First-principles data

PET-OMAD-S (machine-learned potential) gives gallium replacing germanium (next to 3 Ge, 5 Mo and 2 Si) in Ge4Mo3Si2 (space group C2/m) (1/12 substitution) a substitution energy E_sub of -0.06 eV.

HSE12s gives a (001)-cut slab of Cu2Y3Zn4 (approximately 8 Å thick, indexed in the unit cell of the ordered structure) a computed E_gap of 0.00 eV.

hybrid DFT (HSE06) predicts that a (001) slab of Bi4SY5 (space group I4/m) (6.1 Å thick) (remark: doubtful) has a near-Fermi-level density of states (DOS, window half-width ≈ 0.2 eV) of 0.317 states/eV per atom.

MACE-MPA-0 (machine-learned potential) gives Au8Ni (space group I4/mmm) a lowest optical phonon frequency at Γ (imaginary shown as negative) of 54.35 cm⁻¹.

DD-RSH-CAM predicts that Nb2O8TiZn (space group P2) has a computed widest band gap in the vicinity of the Fermi level of 5.162 eV and a computed occupied-unoccupied gap of 5.162 eV.

DFT-PBEsol predicts that a (010) slab of F6Mn2Sr (space group C2/m) (4.1 Å thick) (remark: not the ground state) has a net spin moment of 1.11 μB/atom.

SevenNet-0 (machine-learned potential) predicts that a neutral vacant oxygen site (next to 2 Ru) in Ba4O12Ru3Ta (space group R-3m) (40-atom host supercell, chemical potentials taken from the elemental phases) has an energy of formation of 2.99 eV.

mBJ gives I substituting for Se in MgBeSe2 (space group I-42d) (1 in 16) a computed widest band gap in the vicinity of the Fermi level of 3.396 eV and a computed occupied-unoccupied gap of 0.000 eV.

DFT (r2SCAN) gives a neutral Sr-on-Zn antisite in Sr2ZnNSb (space group P21/m) (30-atom cell, from the pure elements) an energy of formation of 1.44 eV.

SevenNet-l3i5 (machine-learned potential) predicts that La2Ni3MnSi4 (space group P-4m2) has a volume per atom of 16.3 Å3/atom.

hybrid DFT (HSE06) predicts that AlAu4In3Ti4 (space group Imm2) has a computed E_gap of 0.00 eV.

SCAN0 gives BaCa2SrTe8 (space group P422) a computed E_gap of 1.74 eV.

DFT (r2SCAN) predicts that a neutral vacant oxygen site (site 2 of 3) in KTaO3 (potassium tantalum oxide) (space group Cmmm) (supercell of 40 atoms) (remark: doubtful: the moment doesn't fit the electron count, so bands are partly filled on this k-mesh) has a net magnetic moment of the simulation cell (spin only) of 1.25 Bohr magnetons and a max. atomic spin moment ms of 0.079 Bohr magnetons.

SCAN predicts that CoO6RhSr (space group P312) has a near-Fermi-level density of states (DOS, window half-width ≈ 0.4 eV) of 0.378 states/eV per atom, a spin polarization near the Fermi level of -76.92 % and a max. atomic spin moment ms of 1.114 Bohr magnetons.

r²SCAN+rVV10 predicts that CuNiSbS3 (space group P212121) has a computed lowest direct bandgap of 0.458 eV.

DFT-PBEsol gives Ba3Ni2O6 (space group I4/mmm) a lowest optical phonon frequency at Γ (imaginary shown as negative) of 66.47 cm⁻¹.

DFT-PBEsol predicts that a (010) slab of O2PdRb2 (space group Cmc21) (5.6 Å thick) has a conduction band minimum below the vacuum level of 0.69 eV.

DFT (r2SCAN) gives Si4Sn (space group I-4m2) an a of 4.001 Å and a cell length c of 28.46 Å.

DFT (r2SCAN) gives Al8CuTi2W (space group Amm2) a near-Fermi-level density of states (DOS, window half-width ≈ 0.4 eV) of 0.403 states/eV per atom.

PBEsol+DMFT gives DyGa4Ti2 (space group I4/mmm) a highest long-lived on-site d-electron moment in the paramagnetic (PM) phase of 0.294 Bohr magnetons, a largest instantaneous d-electron local moment of 1.659 Bohr magnetons and a quasiparticle mass enhancement of 1.204.

HSE12s predicts that CsCo2S2 (space group I4/mmm) has a computed E_gap of 0.00 eV.

rVV10 gives a freestanding sheet of PtSe6SnV (space group Cm) (1-layer slab) a max. atomic spin moment ms of 1.179 Bohr magnetons.

DFT-PBEsol gives CaSr5Zn6 (space group Cmmm) a bulk modulus K of 30 GPa.

DFT (r2SCAN) predicts that Na2HOBr (space group P21/m) has a computed E_gap of 4.30 eV.

DFT (r2SCAN) gives a neutral Bi vacancy (7-fold site) in MnBi2S4 (space group C2/m) (28-atom cell) (remark: not the ground state) a net magnetic moment of the simulation cell (spin only) of 17 Bohr magnetons and a max. atomic spin moment ms of 4.427 Bohr magnetons.

hybrid DFT (HSE06) predicts that Cd2Cs2Cu2SSe3 (space group Cm) has an E_f of -0.85 eV/atom.

DFT-PBEsol predicts that the (100) surface of SrRhGa3 (space group I4mm) (10.8 Å film) has a near-Fermi-level density of states (DOS, window half-width ≈ 0.2 eV) of 0.532 states/eV per atom.

DFT (r2SCAN) predicts that a (110) slab of Cu2GeHgSe2Te2 (space group Fmm2) (14.9 Å thick) has a near-Fermi-level density of states (DOS, window half-width ≈ 0.2 eV) of 0.236 states/eV per atom.

BEEF-vdW gives a neutral vacant vanadium site (site 2 of 2) in MoNbTe8V2 (space group Pmm2) (24-atom host supercell, chemical potentials taken from the elemental phases) (remark: doubtful: it includes the strain energy of another functional's geometry) an energy of formation of 2.05 eV.

DFT (r2SCAN) predicts that a (11-20) slab of CaCuSb (space group P63/mmc) (4.4 Å thick) has an ionization energy of 4.29 eV.

DFT-PBEsol gives the (11-20) surface of ZnInF6 (space group R-3) (5.3 Å film) an E_vac − EF of 9.80 eV.

optB88-vdW gives a (100) slab of Cu5Pd (space group Cmmm) (7.3 Å thick) (remark: doubtful) a near-Fermi-level density of states (DOS, window half-width ≈ 0.2 eV) of 0.344 states/eV per atom.